Computed values

Crystal	Case	Functional	Remark	FS energy referenced to the separated reactants, neutral dangling bond and gas-phase H$_{2}$S [eV]
silicon dangling bond with two O back-bonds and one Si back-bond near the SiO$_{2}$/Si(110) interface	1.4 Å into the amorphous SiO2 from interface 1, total charge 0, reaction: among the atoms of Si• + H2S, a step that breaks S-H and forms Si-H	HSE06	one path at one site in one model; the products have a lower arrangement; not checked against measurements	0.67